{"formula": "Ga2In2Se3Te", "sg": "P3m1", "xc": "PBE+D3(BJ)", "remark": "doubtful", "G_VRH [GPa]": 12.89, "E_VRH [GPa]": 33.42, "second-order elastic constant C11 [GPa]": 58.85, "second-order elastic constant C12 [GPa]": 29.48, "second-order elastic constant C13 [GPa]": 11.00, "second-order elastic constant C33 [GPa]": 38.39}
{"formula": "AlScN2", "sg": "P4/mmm", "xc": "PET-MAD-S 1.6 (machine-learned potential)", "G_VRH [GPa]": 186.2, "E_VRH [GPa]": 434.0, "mixing enthalpy with respect to Fm-3m ScN and Fm-3m AlN [meV/atom]": 188.0, "polycrystalline Poisson's ratio ν (Hill average)": 0.165, "polycrystalline longitudinal elastic wave velocity vl [km/s]": 10.55, "polycrystalline shear wave velocity [km/s]": 6.684}